Simulation summary

## BeIn2I4 (space group P21)
r2SCAN+rVV10 results
computed E_g: 2.56 eV